DFT results

Q: What does r2SCAN give for Rh3LaSi2 (space group #191) (remark: not checked against measurements; the lattice has imaginary phonons at 295 K in one or more functionals)?
A: The open-sheet share of the Fermi surface area is 76 %, the contribution of closed electron sheets to the total Fermi surface area is 17 % and the fraction of the total Fermi surface area in closed hole pockets is 7 %.